Computed values

Ta5NbN6 (space group P-62m), (10-10) surface, 9.0 Å film by rev-vdW-DF2 => E_vac − EF 4.96 eV
PbBi, (110) film, about 12 Å thick ({100} on the underlying cubic axes), with Ga for the outermost Pb by PBE => E_vac − EF 3.88 eV